Calculated properties

Task: estimate the DFT-PBEsol result for Re3Ga (Fm-3m).
Answer: lowest optical phonon frequency at Γ (imaginary shown as negative) 55.35 cm^-1

Q: What does PET-OMat-S (machine-learned potential) give for VPd (P4/nmm)?
A: The lowest optical phonon frequency at Γ (imaginary shown as negative) is 113.9 cm^-1.

Q: What does PET-OMat-S (machine-learned potential) give for PbMgSSe (C2/m)?
A: The lowest optical phonon frequency at Γ (imaginary shown as negative) is 31.44 cm^-1.

Q: What does DFT-r2SCAN give for CsCo2P2 (I4/mmm) (-1.6% uniaxial strain along [001])?
A: The lowest optical phonon frequency at Γ (imaginary shown as negative) is 76.91 cm^-1.

Task: estimate the PET-OMAD-S (machine-learned potential) result for Li2GeMoN4 (I-4) (+1% biaxial strain in the (001) plane).
Answer: lowest optical phonon frequency at Γ (imaginary shown as negative) 241.0 cm^-1

Task: estimate the DFT-PBEsol result for Ta2O5 (C2/m) (-1% biaxial strain in the (100) plane).
Answer: lowest optical phonon frequency at Γ (imaginary shown as negative) 81.00 cm^-1, average high-frequency dielectric constant 3.776 and mean long-wavelength refractive index 1.943
In experiments on unstrained Ta2O5 (phase not stated), the electronic permittivity is 4.84 (from refractive index squared) and the refractive index is 2.24 (single crystal, at 514.5 nm).

Q: What does DFT-HSE06 give for BeCu2SnSeS3 (P1)?
A: The lowest optical phonon frequency at Γ (imaginary shown as negative) is 73.83 cm^-1.

Task: estimate the EAM (force field) result for W3Ta8Mo (Immm) (at 4 GPa).
Answer: lowest optical phonon frequency at Γ (imaginary shown as negative) 72.33 cm^-1

Q: What does DFT-r2SCAN give for Mg3Zn2O5 (C2/m)?
A: The lowest optical phonon frequency at Γ (imaginary shown as negative) is 139.2 cm^-1.

Task: estimate the DFT-r2SCAN result for AuCuF6 (R-3).
Answer: lowest optical phonon frequency at Γ (imaginary shown as negative) 78.04 cm^-1

Task: estimate the PET-MAD-S 1.6 (machine-learned potential) result for In2Ga2N3As (P3m1).
Answer: lowest optical phonon frequency at Γ (imaginary shown as negative) 50.83 cm^-1

Q: What does DFT-PBEsol give for Mg2CdZnTe4 (P-4m2) (at 1.5 GPa)?
A: The lowest optical phonon frequency at Γ (imaginary shown as negative) is 29.49 cm^-1, the average high-frequency dielectric constant is 7.115 and the mean long-wavelength refractive index is 2.667.

Q: What does DFT-HSE06 give for Y3AgGa2 (P4/mmm) (on the lattice of Sc3AgGa2)?
A: The lowest optical phonon frequency at Γ (imaginary shown as negative) is 98.63 cm^-1.

Q: What does DFT-r2SCAN give for AgInSe2 (R-3m) (+1.5% biaxial strain in the (11-20) plane, other dimensions held)?
A: The lowest optical phonon frequency at Γ (imaginary shown as negative) is 29.20 cm^-1.

Task: estimate the SevenNet-l3i5 (machine-learned potential) result for Cu2Co (P-3m1).
Answer: lowest optical phonon frequency at Γ (imaginary shown as negative) 81.56 cm^-1

Task: estimate the PET-MAD-S 1.6 (machine-learned potential) result for NbRh7 (Fm-3m).
Answer: lowest optical phonon frequency at Γ (imaginary shown as negative) 97.14 cm^-1

Task: estimate the DFT-HSE06 result for Ir2CuGa (Fm-3m).
Answer: lowest optical phonon frequency at Γ (imaginary shown as negative) 129.0 cm^-1

Task: estimate the DFT-HSE06 result for HfNi3Zn4 (I4/mmm) (on the lattice of HfTi3Zn4) (remark: doubtful).
Answer: lowest optical phonon frequency at Γ (imaginary shown as negative) -57.39 cm^-1

Q: What does DFT-PBEsol give for Sr2Ga3Al4Si (P-4m2)?
A: The lowest optical phonon frequency at Γ (imaginary shown as negative) is 51.42 cm^-1, the phonon-limited basal-plane resistivity at room temperature is 16.34 micro-ohm cm, the phonon contribution to the c-axis resistivity at room temperature is 125.7 micro-ohm cm, the electron-phonon interaction constant lambda is 0.425 and the average distance an electron travels between collisions at room temperature is 8.394 nm.

Task: estimate the DFT-PBEsol result for Mg3Ca (Pm-3m) (on the lattice of Mg3Y).
Answer: lowest optical phonon frequency at Γ (imaginary shown as negative) 157.8 cm^-1, electron-phonon interaction constant lambda 0.275 and average distance an electron travels between collisions at room temperature 13.89 nm

Q: What does PET-OMat-S (machine-learned potential) give for Y2PtAu (P4/mmm)?
A: The lowest optical phonon frequency at Γ (imaginary shown as negative) is 53.91 cm^-1.

Q: What does DFT-PBEsol give for CsRb3K2As2 (P3m1) (at 1 GPa)?
A: The lowest optical phonon frequency at Γ (imaginary shown as negative) is 40.11 cm^-1.

Task: estimate the DFT-r2SCAN result for Ca3In2O6 (I4/mmm).
Answer: lowest optical phonon frequency at Γ (imaginary shown as negative) -152.9 cm^-1, average high-frequency dielectric constant 3.877 and mean long-wavelength refractive index 1.969

Task: estimate the MACE-MPA-0 (machine-learned potential) result for CGe2Si5 (P3m1).
Answer: lowest optical phonon frequency at Γ (imaginary shown as negative) 73.43 cm^-1

Task: estimate the DFT-HSE06 result for La4Sc (R-3m) (at 2 GPa).
Answer: lowest optical phonon frequency at Γ (imaginary shown as negative) 29.53 cm^-1

Task: estimate the HSE12s result for MoRuHg (I4mm).
Answer: lowest optical phonon frequency at Γ (imaginary shown as negative) 77.42 cm^-1

Task: estimate the DFT-r2SCAN result for AgAlS2 (P3m1) (+3% biaxial strain in the (0001) plane).
Answer: lowest optical phonon frequency at Γ (imaginary shown as negative) 33.81 cm^-1, average high-frequency dielectric constant 6.697, mean long-wavelength refractive index 2.588 and double refraction (n_e − n_o) 0.136
Measurements on unstrained AgAlS2 (chalcopyrite, I-42d) find a refractive index of 2.3.

Q: What does DFT-r2SCAN give for BSi2As (I-42d)?
A: The lowest optical phonon frequency at Γ (imaginary shown as negative) is 158.3 cm^-1.

Task: estimate the DFT-PBEsol result for Sc2PbHfO6 (R3).
Answer: lowest optical phonon frequency at Γ (imaginary shown as negative) 80.26 cm^-1, average high-frequency dielectric constant 5.460, mean long-wavelength refractive index 2.337 and double refraction (n_e − n_o) -0.065

Task: estimate the optB88-vdW result for YIrP2 (I-4m2).
Answer: lowest optical phonon frequency at Γ (imaginary shown as negative) 110.9 cm^-1

Q: What does DFT-r2SCAN give for Mg2HgZnTe4 (P3m1)?
A: The lowest optical phonon frequency at Γ (imaginary shown as negative) is 21.35 cm^-1, the isotropic average of the lattice thermal conductivity tensor at room temperature is 2.388 W/m-K, the κ_lat ⊥ c at room temperature is 2.908 W/m-K and the isotropic average of the lattice thermal conductivity tensor at room temperature in the absence of isotopic disorder is 2.440 W/m-K.

Task: estimate the DFT-PBEsol result for Mg2La2Pd (I4/mmm) (-1.5% biaxial strain in the (001) plane).
Answer: lowest optical phonon frequency at Γ (imaginary shown as negative) 51.39 cm^-1